Calculated properties

Compound	Space group	Case	Method	Remark	Result
AgAlP2SeS5	P1	-	HSE06+D3	-	average volume per atom 21.1 Å³/atom
Ti2S3Se	P3m1	-	r²SCAN+D3(BJ)	-	formation enthalpy -1.35 eV per atom
La2CrAlO6	P4/mmm	-	WC	not the ground state; doubtful: it includes the strain energy of another functional's geometry	formation enthalpy -3.10 eV per atom
Ca2Al2Te5	P-3m1	under biaxial strain of +1.6% in the (0001) plane	HSE06+D3	-	lattice strain Δd/d0 of the (0001) planes -1.063 %
Nb2SiC	P63/mmc	-	r²SCAN	-	cell length a 3.227 angstrom; c 12.33 angstrom; density ρ 6.745 g/cm^3; average nearest-neighbor distance 2.324 angstrom; shortest Si nearest-neighbour distance 2.651 angstrom; maximum distance from Si to its first-shell neighbors 2.651 angstrom
Ti3Ta2AlC2	P3m1	-	PET-OMat-S (machine-learned potential)	-	average volume per atom 14.5 Å³/atom
MoNi2Ag	P4/mmm	on the lattice of MoNi2Zn	GGA-PBEsol	-	calculated energy band gap 0.00 eV
CdSnO2	Pmm2	at 16 GPa	rVV10	-	average volume per atom 13.6 Å³/atom
Pb3SnO	Pm-3m	-	PBEsol+SOC	-	near-Fermi-level density of states (DOS, window half-width ≈ 0.2 eV) 0.270 states/eV per atom
RbTlRuF6	F-43m	on the lattice of KTlRuF6	r²SCAN	-	total magnetic moment per atom 0.22 μB per atom
Cd3Hg2SSe4	R3m	-	MS-PBEl	-	average volume per atom 28.9 Å³/atom
Pb7SiC4	P3m1	-	r²SCAN+rVV10	-	near-Fermi-level density of states (DOS, window half-width ≈ 0.4 eV) 0.290 states/eV per atom
HgCdSeTe	Pmn2_1	-	Stillinger-Weber (force field)	-	minimum optical phonon frequency ω_min at the Γ point (imaginary modes negative) 44.11 cm-1
PbSn2HgTe4	Cmmm	-	r²SCAN	-	average volume per atom 31.8 Å³/atom
ZrTiO4	Pmmm	uniaxial strain ε = -2.4% along [010]	SevenNet-l3i5 (machine-learned potential)	-	average volume per atom 11.9 Å³/atom
Sc2TiN3	Cmcm	-	TM	doubtful: it includes the strain energy of another functional's geometry	relative energy E_rel (reference: I4/mmm ordering) -0.231 meV per atom